Calculated properties

With PBEsol, we obtain for N interstitial migration in AlAs (path: the lowest for long-range travel, charge -1) (remark: not checked against measurements) an activation energy for migration of 1.36 eV, an activation volume for migration (positive when the barrier increases with pressure) of -4.0 Å^3, a biaxial strain sensitivity of the activation energy for migration, (001) plane, tension positive, signed minimum over orientations of -48 meV/%, a highest slope of migration energy vs. tensile biaxial strain in the (001) plane among hop orientations of 59 meV/%, a lower limit over orientations of the slope of hopping barrier versus tensile strain, uniaxial loading along [110] of -45 meV/% and a max. dE_m/dε over orientations (uniaxial stress ∥ [110], tensile ε > 0) of 56 meV/%. With r2SCAN, we obtain for the Ta vacancy on Al/Ta-terminated D022 Al3Ta(112) (ideal bulk termination) (remark: this method missed its lab check on pure metals' adatoms; uses lower magnetic states in which it wasn't relaxed) a diffusion barrier Em along [11-1] of 5.83 eV and a diffusion activation energy Q = E_f + Em along [11-1], stoichiometric crystal at 300 °C of 6.05 eV. With optB86b-vdW on r²SCAN geometries, we obtain for Ni diffusion by exchange with a vacancy in WSi2 (I4/mmm, No. 139) (substitutional on the W site, paired with V_W) (remark: not checked against measurements; an upper bound; activation energies built on it missed their lab check) an activation energy for migration within the (001) plane of 6.36 eV, an upper bound on the migration barrier for three-dimensional diffusion of 6.76 eV and an E_saddle,max (solute hops) − E_min (solute–vacancy pair) of 2.68 eV. With optB86b-vdW on r²SCAN geometries, we obtain for Ta diffusion by exchange with a vacancy in MoSi2 (I4/mmm, No. 139) (substitutional on the Mo site, paired with V_Mo) (remark: not checked against measurements; a structure wasn't relaxed in its final electronic state; an upper bound; activation energies built on it missed their lab check) an activation energy for migration within the (001) plane of 5.98 eV, an upper bound on the migration barrier for three-dimensional diffusion of 8.91 eV and an E_saddle,max (solute hops) − E_min (solute–vacancy pair) of 5.52 eV. With r2SCAN, we obtain for diffusion of O-site Cl via O vacancies in cubic Sc2O3 (Ia-3, No. 206) (path: the lowest for long-range travel, charge +3) (remark: not checked against measurements) an activation energy for migration of 2.14 eV. With PBEsol, we obtain for the Si vacancy on Ni-terminated δ-Ni2Si(100) (unreconstructed surface, lowest-energy termination) (remark: the same calculation in r2SCAN missed its lab check on pure metals' adatoms; its lowest form is Ni vacancy plus Ni on Si's site; a lower path may exist) a diffusion barrier Em along [010] of 1.36 eV, a diffusion activation energy Q = E_f + Em along [010], stoichiometric crystal at 300 °C of 2.89 eV, a migration energy in the [010] direction referenced to the lowest metastable state on the path of 1.34 eV, a height of the saddle point above the unreconstructed defect for motion along [010] of 1.16 eV, an Em (⊥ [010]) of 2.67 eV and a diffusion activation energy Q = E_f + Em across [010], stoichiometric crystal at 300 °C of 4.20 eV. Calculations on H migration by the interstitial mechanism in InGaZnO4 (P2/m) (with its cations ordered, path: the lowest for long-range travel along one line, charge +1) with PBEsol (remark: not checked against measurements) yield an activation energy for migration of 0.27 eV. Calculations on the Hf vacancy on Hf/Si-terminated FeB-type HfSi(110) (ideal cut) with PBEsol (remark: the same calculation in r2SCAN missed its lab check on pure metals' adatoms; a lower path may exist; another, rearranged cut of this plane is lower; this ideal face wouldn't be stable in equilibrium) yield an Em (⊥ [001]) of 4.39 eV. With PBEsol, we obtain for diffusion of Ru-site vanadium via Ru vacancies in Ru (path: the lowest for long-range travel) an activation energy for migration of 2.08 eV. With r2SCAN, we obtain for Na diffusion by exchange with a vacancy in Mo (Im-3m, No. 229) (substitutional on the Mo site, paired with V_Mo) (remark: not checked against measurements) a migration barrier in all three dimensions of 1.39 eV, an E_saddle,max (solute hops) − E_min (solute–vacancy pair) of 0.31 eV and a vacancy–solute binding energy, positive for attraction of 0.34 eV. With RPBE, we obtain for the Cu vacancy on Al-terminated C2/m CuAl(11-1) (lowest-energy (1×1) reconstruction found, cell with β = 125°) (remark: the same calculation in r2SCAN missed its lab check on pure metals' adatoms; a lower path may exist; another, rearranged cut of this plane is lower; this form of the face wouldn't be stable in equilibrium) a diffusion barrier Em along [1-10] of 1.25 eV and an Em (⊥ [1-10]) of 1.41 eV. Calculations on Al interstitial migration in m-HfO2 (path: the lowest for long-range travel within one plane, charge +3) with r2SCAN (remark: not checked against measurements) yield an activation energy for migration of 2.38 eV, an activation volume for migration (positive when the barrier increases with pressure) of 0.0 Å^3, a dE_m/dε for in-plane biaxial strain, (001) plane (ε > 0 in tension) of -99 meV/% and a change in migration barrier per unit tensile strain, uniaxial stress along [100] of 73 meV/%. With r2SCAN, we obtain for Al vacancy in Al4Ca (I4/mmm) (remark: this method missed its lab check on diffusion in compounds) a migration barrier in the basal plane of 0.14 eV, an activation energy for diffusion in the basal plane (formation + migration), stoichiometric crystal at 300 °C of 0.81 eV, a migration energy along the c axis of 0.33 eV and an activation energy for diffusion along c (formation + migration), stoichiometric crystal at 300 °C of 1.01 eV. With HSE06, we obtain for Sb interstitial migration in C (Fd-3m, No. 227) (path: the lowest for long-range travel, charge 0) an activation energy for migration of 6.03 eV. With RPBE on r²SCAN geometries, we obtain for Co migration by the vacancy mechanism in Ti2CN (I41/amd) (an ordered alloy, on Ti's site, paired with a vacancy of Ti) (remark: not checked against measurements; activation energies built on it missed their lab check) a migration barrier in all three dimensions of 3.36 eV and an E_saddle,max (solute hops) − E_min (solute–vacancy pair) of 1.89 eV. With PBEsol on r²SCAN geometries, we obtain for Re diffusion via vacancies in Re (P63/mmc, No. 194) (host-atom diffusion) (remark: not checked against measurements) a migration barrier in all three dimensions of 1.77 eV. Calculations on Mo diffusion by exchange with a vacancy in TaN (P-6m2, No. 187) (substitutional on the Ta site, paired with V_Ta) with r2SCAN (remark: not checked against measurements; activation energies built on it missed their lab check) yield an activation energy for migration within the (001) plane of 3.72 eV, an upper bound on the migration barrier for three-dimensional diffusion of 3.86 eV and an E_saddle,max (solute hops) − E_min (solute–vacancy pair) of 3.72 eV. Calculations on the Si surface vacancy on ThSi2-structured LaSi2(112) with Si termination (unreconstructed surface, lowest-energy termination) with PBEsol (remark: the same calculation in r2SCAN missed its lab check on pure metals' adatoms; a lower path may exist; this ideal face wouldn't be stable in equilibrium) yield a diffusion barrier Em along [-110] of 3.50 eV and a diffusion activation energy Q = E_f + Em along [-110], stoichiometric crystal at 300 °C of 4.52 eV. Calculations on W interstitial migration in CoSi2 (Fm-3m, No. 225) with r2SCAN (remark: not checked against measurements) yield a migration barrier in all three dimensions of 3.15 eV and a transition-state solution energy of W, highest saddle, vs. elemental bulk W of 3.97 eV. With r2SCAN, we obtain for V migration by the vacancy mechanism in Cu (Fm-3m) (path: the lowest for long-range travel, on Cu's site, paired with a vacancy of Cu) an activation energy for migration of 0.71 eV. With PBEsol, we obtain for a surface Si vacancy on Ir/Si-terminated IrSi(010) (MnP structure) (ideal bulk termination) (remark: the same calculation in r2SCAN missed its lab check on pure metals' adatoms; the perfect crystal would probably distort at 0 K; a lower path may exist; this ideal face wouldn't be stable in equilibrium; the crystal distorts easily, so it may depend on the cell) a diffusion barrier Em along [100] of 1.36 eV and an Em (⊥ [100]) of 1.36 eV. With r2SCAN, we obtain for diffusion of the interstitial H in bulk diamond-cubic Si (charge 0) (remark: not checked against measurements) a diffusion barrier of 0.39 eV. With PBEsol, we obtain for Pt–Al vacancy pair in PtAl (P213, No. 198) (remark: the same calculation in r2SCAN missed its lab check on diffusion in compounds; a lower path may exist) an activation energy for migration of 1.15 eV and an activation energy for diffusion (formation + migration), stoichiometric crystal at 300 °C of 4.23 eV. With RPBE, we obtain for complex of one Si atom on an V site and one V vacancy in VSi2 (P6222, No. 180) (remark: the same calculation in r2SCAN missed its lab check on diffusion in compounds; a lower path may exist; uses lower magnetic states in which it wasn't relaxed) a migration barrier in the basal plane of 4.24 eV, an activation energy for diffusion in the basal plane (formation + migration), stoichiometric crystal at 300 °C of 9.05 eV, a migration energy along the c axis of 4.18 eV and an activation energy for diffusion along c (formation + migration), stoichiometric crystal at 300 °C of 8.99 eV.